Calculated properties

r²SCAN run on ZrO2 in the tetragonal P42/nmc phase with 6.25% tin substitution on the cation sublattice, εxx = εyy = -2% referred to the polar phase's (001) plane, this phase's own lowest-energy orientation, one SQS realization, Zr30Sn2O64 (remark: not checked against measurements) finished: shortest edge of the pseudocubic cell = 4.966 Å, middle edge of the pseudocubic cell = 5.191 Å, longest edge of the pseudocubic cell = 5.281 Å
r2SCAN+rVV10 run on polar orthorhombic (Pca21) HfO2 with Gd on 12.5% of the cation sites and compensating vacancies on 3.12% of the O sites, εxx = εyy = -2% referred to the polar phase's (001) plane, this phase's own lowest-energy orientation, one SQS realization, Hf28Gd4O62 (remark: not checked against measurements) finished: shortest edge of the pseudocubic cell = 4.964 Å, middle edge of the pseudocubic cell = 5.151 Å, longest edge of the pseudocubic cell = 5.294 Å
LDA run on orthorhombic antipolar ZrO2 (space group No. 61, Pbca) containing barium on 6.25% of its cation sites and charge-balancing oxygen vacancies on 3.12% of its O sites, εxx = εyy = +2% referred to the polar phase's (111) plane, this phase's own lowest-energy orientation, one SQS realization, Zr30Ba2O62 (remark: not checked against measurements) finished: shortest edge of the pseudocubic cell = 5.028 Å, middle edge of the pseudocubic cell = 5.136 Å, longest edge of the pseudocubic cell = 5.294 Å
LDA run on orthorhombic antipolar Hf0.75Zr0.25O2 (space group No. 61, Pbca) containing magnesium on 3.12% of its cation sites and charge-balancing oxygen vacancies on 1.56% of its O sites, σ = 0, single SQS configuration, Hf23Zr8MgO63 (remark: not checked against measurements) finished: shortest edge of the pseudocubic cell = 4.957 Å, middle edge of the pseudocubic cell = 5.020 Å, longest edge of the pseudocubic cell = 5.178 Å
r2SCAN+rVV10 run on antipolar orthorhombic (Pbca) ZrO2 with Ga on 6.25% of the cation sites and compensating vacancies on 1.56% of the O sites, clamped to the polar phase's (001) plane at +1% biaxial strain, in its own lowest orientation, one quasi-random Zr30Ga2O63 cell (remark: not checked against measurements) finished: shortest edge of the pseudocubic cell = 4.984 Å, middle edge of the pseudocubic cell = 5.101 Å, longest edge of the pseudocubic cell = 5.314 Å
r²SCAN run on antipolar orthorhombic (Pbca) ZrO2 with N on 3.12% of the anion sites and Cl on 3.12% of the anion sites, stress-free, Zr32O60N2Cl2 cell (remark: not checked against measurements) finished: shortest edge of the pseudocubic cell = 5.084 Å, middle edge of the pseudocubic cell = 5.133 Å, longest edge of the pseudocubic cell = 5.300 Å
LDA run on antipolar orthorhombic (Pbca) Hf0.25Zr0.75O2 with Ba on 6.25% of the cation sites and compensating vacancies on 3.12% of the O sites, stress-free, one quasi-random Zr23Hf7Ba2O62 cell (remark: not checked against measurements) finished: shortest edge of the pseudocubic cell = 4.971 Å, middle edge of the pseudocubic cell = 5.084 Å, longest edge of the pseudocubic cell = 5.245 Å
r²SCAN run on Lu-doped monoclinic HfO2 (P21/c) with Lu on 6.25% of cation sites and charge-compensating vacancies on 1.56% of O sites, εxx = εyy = -2% referred to the polar phase's (111) plane, this phase's own lowest-energy orientation, one SQS realization, Hf30Lu2O63 (remark: not checked against measurements; the monoclinic phase is strongly distorted) finished: shortest edge of the pseudocubic cell = 5.052 Å, middle edge of the pseudocubic cell = 5.157 Å, longest edge of the pseudocubic cell = 5.354 Å
LDA run on antipolar orthorhombic (Pbca) Hf0.5Zr0.5O2 with Ba on 3.12% of the cation sites and compensating vacancies on 1.56% of the O sites, clamped to the polar phase's (111) plane at -2% biaxial strain, in its own lowest orientation, one quasi-random Zr16Hf15BaO63 cell (remark: not checked against measurements) finished: shortest edge of the pseudocubic cell = 4.945 Å, middle edge of the pseudocubic cell = 5.018 Å, longest edge of the pseudocubic cell = 5.174 Å
r²SCAN run on Hf0.5Zr0.5O2 in the antipolar orthorhombic phase, space group Pbca (No. 61), εxx = εyy = +3% referred to the polar phase's (011) plane, this phase's own lowest-energy orientation, one SQS realization, Hf16Zr16O64 (remark: not checked against measurements) finished: shortest edge of the pseudocubic cell = 5.032 Å, middle edge of the pseudocubic cell = 5.109 Å, longest edge of the pseudocubic cell = 5.425 Å
r2SCAN+rVV10 run on monoclinic (P21/c) Hf0.75Zr0.25O2 with Ti on 6.25% of the cation sites, stress-free, one quasi-random Hf23Zr7Ti2O64 cell (remark: not checked against measurements) finished: shortest edge of the pseudocubic cell = 5.082 Å, middle edge of the pseudocubic cell = 5.176 Å, longest edge of the pseudocubic cell = 5.258 Å
r2SCAN+rVV10 run on antipolar orthorhombic (Pbca) HfO2 with Gd on 6.25% of the cation sites and compensating vacancies on 1.56% of the O sites, clamped to the polar phase's (111) plane at -2% biaxial strain, in its own lowest orientation, one quasi-random Hf30Gd2O63 cell (remark: not checked against measurements) finished: shortest edge of the pseudocubic cell = 4.998 Å, middle edge of the pseudocubic cell = 5.041 Å, longest edge of the pseudocubic cell = 5.191 Å